Computed values

classical Monte Carlo in a field (on HSE06's couplings and r2SCAN+U's moments) run on CrV2O3F3 (Pmn21), couplings: orders-hse06, transition: Curie, tesla: 5 finished: peak entropy change in 5 T = 11.2 J/(kg K), peak entropy change in 5 T per volume = 49 mJ/(cm³ K)